With G0W0@ωB97X-D3(BJ)//ωB97X-D3(BJ), we obtain for gaseous B(CH2tBu)Cl2 (name: dichloro(neopentyl)borane) (remark: not checked against measurements) a binding energy of the occupied level numbered 15 from the HOMO, degenerate sets counted once of 22.4 eV, a binding energy of the occupied level numbered 16 from the HOMO, degenerate sets counted once of 25.3 eV, a binding energy of the occupied level numbered 17 from the HOMO, degenerate sets counted once of 25.9 eV and a binding energy of the occupied level numbered 18 from the HOMO, degenerate sets counted once of 26.3 eV. Calculations on gaseous SiCl2(OMe2) (name: dichloro(dimethyl ether)silicon) with G0W0@ωB97X-D3(BJ)//ωB97X-D3(BJ) (remark: not checked against measurements) yield a binding energy of the occupied level numbered 15 from the HOMO, degenerate sets counted once of 22.9 eV, a binding energy of the occupied level numbered 16 from the HOMO, degenerate sets counted once of 24.1 eV, a binding energy of the occupied level numbered 17 from the HOMO, degenerate sets counted once of 24.8 eV, a binding energy of the occupied level numbered 18 from the HOMO, degenerate sets counted once of 24.8 eV and a binding energy of the occupied level numbered 19 from the HOMO, degenerate sets counted once of 33.8 eV.